Calculated properties

Task: estimate the PBE+D3(BJ) result for a neutral Se-on-Mo antisite (site 4 of 4) in Mo4S5Se3 (P3m1) (36-atom cell) (remark: doubtful).
Answer: net spin moment of the cell 0.388 μB and largest spin moment on one atom 0.127 μB

Task: estimate the DFT (PBE) result for a Va_Hf× center (site 1 of 2) in Hf3ZrO8 (Pmm2) (24-atom simulation cell).
Answer: net spin moment of the cell 3.999 μB and largest spin moment on one atom 0.595 μB

Task: estimate the RPBE result for a K_Ba center in Ba2HfZrO6 (P4/mmm) (K doping level: 25%) (remark: doubtful: the moment doesn't fit the electron count, so bands are partly filled on this k-mesh).
Answer: net spin moment of the cell 0.674 μB and largest spin moment on one atom 0.040 μB

Q: What does DFT (PBEsol) give for a Va_Al× center (site 3 of 4) in InAl4Sb5 (P1) (30-atom simulation cell) (remark: doubtful)?
A: The net spin moment of the cell is 0.917 μB.

Q: What does r²SCAN+rVV10 give for a Cl_O center (site 3 of 3) in Li3AsO4 (Pmn2_1) (1 in every 16 substituted)?
A: The net spin moment of the cell is 1 μB and the largest spin moment on one atom is 0.146 μB.

Q: What does DFT (PBEsol) give for a Va_Ga× center (site 2 of 3) in InGa5N6 (R3) (24-atom simulation cell)?
A: The net spin moment of the cell is 3.002 μB and the largest spin moment on one atom is 0.504 μB.

Task: estimate the r2SCAN meta-GGA result for a neutral Li vacancy in LiH (Fm-3m) (54-atom cell) (remark: doubtful).
Answer: net spin moment of the cell 0.111 μB and largest spin moment on one atom 0.019 μB

Q: What does DFT (PBE) give for a Mn_Cu center (site 2 of 2) in Cu2GaAlSe4 (I-4) (1 in every 8 substituted) (remark: doubtful: the moment doesn't fit the electron count, so bands are partly filled on this k-mesh)?
A: The net spin moment of the cell is 4.37 μB and the largest spin moment on one atom is 3.878 μB.

Q: What does DFT (PBEsol) give for a N_C center in a sheet of C (1 in every 32 substituted) (remark: doubtful: the moment doesn't fit the electron count, so bands are partly filled on this k-mesh)?
A: The net spin moment of the cell is 0.500 μB and the largest spin moment on one atom is 0.021 μB.

Q: What does DFT (PBE) give for an O_F center (1-fold site) in TlAlF4 (P4/mmm) (O doping level: 6.25%)?
A: The net spin moment of the cell is 1 μB and the largest spin moment on one atom is 0.384 μB.

Task: estimate the revPBE+D3(BJ) result for a Ga_Ge center (site 1 of 2) in SnGeSiN4 (Pm) (1 in every 4 substituted) (remark: doubtful: the moment doesn't fit the electron count, so bands are partly filled on this k-mesh).
Answer: net spin moment of the cell 0.733 μB and largest spin moment on one atom 0.353 μB

Task: estimate the optB88-vdW result for an I_S center in AlPS4 (I222) (I doping level: 25%) (remark: doubtful).
Answer: net spin moment of the cell 0.256 μB and largest spin moment on one atom 0.080 μB

Task: estimate the DFT (PBEsol) result for a N_O center (next to 1 Cd and 3 Ga) in Cd2InGa3O8 (R-3m) (1 in every 16 substituted).
Answer: net spin moment of the cell 0.998 μB and largest spin moment on one atom 0.425 μB

Task: estimate the DFT (PBEsol) result for a Mn_Cr center in Li2Cr3TeO8 (R-3m) (1 in every 6 substituted).
Answer: net spin moment of the cell 17 μB and largest spin moment on one atom 3.580 μB

Q: What does DFT-LDA give for a Mg_Zn center in MnZnS2 (Cm) (1 in every 8 substituted)?
A: The net spin moment of the cell is 0.000 μB and the largest spin moment on one atom is 4.265 μB.

Q: What does PBE+D3(BJ) give for an Al_Se× center in a sheet of Al2SeS (36-atom simulation cell)?
A: The net spin moment of the cell is 1 μB and the largest spin moment on one atom is 0.072 μB.

Q: What does DFT-LDA give for a Ga_S× center (site 2 of 4) in In3Ga9Te2SeS9 (P31m) (24-atom simulation cell) (remark: doubtful: the moment doesn't fit the electron count, so bands are partly filled on this k-mesh)?
A: The net spin moment of the cell is 0.710 μB and the largest spin moment on one atom is 0.111 μB.

Q: What does HSEsol give for a Va_In× center (next to 1 As and 3 Sb) in In3Ga2As3Sb2 (Cm) (30-atom simulation cell) (remark: doubtful: the k-mesh, or the interpolation on it, may be too coarse)?
A: The net spin moment of the cell is 0.496 μB and the largest spin moment on one atom is 0.035 μB.

Task: estimate the PBEsol+D3(BJ) result for a Va_Sb× center in L-SbOF (24-atom simulation cell).
Answer: net spin moment of the cell 1 μB and largest spin moment on one atom 0.262 μB

Q: What does DFT (PBEsol) give for a Va_Si× center (next to 1 Ge and 3 Si) in GeSi7 (P-43m) (32-atom simulation cell) (remark: doubtful: the moment doesn't fit the electron count, so bands are partly filled on this k-mesh)?
A: The net spin moment of the cell is 0.519 μB and the largest spin moment on one atom is 0.041 μB.

Task: estimate the DFT (PBEsol) result for a Pb_Al center in AlBN2 (P-4m2) (1 in every 8 substituted).
Answer: net spin moment of the cell 0.999 μB and largest spin moment on one atom 0.137 μB

Q: What does PBE+D3 give for a Va_In× center (site 3 of 4) in In4P3Sb (P3m1) (32-atom simulation cell) (remark: doubtful: the moment doesn't fit the electron count, so bands are partly filled on this k-mesh)?
A: The net spin moment of the cell is 1.179 μB and the largest spin moment on one atom is 0.245 μB.

Q: What does PBE+D3(BJ) give for a Cd_Au center in I-AuBr (Cd doping level: 6.25%) (remark: doubtful)?
A: The net spin moment of the cell is 0.242 μB and the largest spin moment on one atom is 0.046 μB.

Task: estimate the DFT (PBEsol) result for a Va_Zr× center in Zr3N4 (I-43d) (28-atom simulation cell).
Answer: net spin moment of the cell 4.001 μB and largest spin moment on one atom 0.332 μB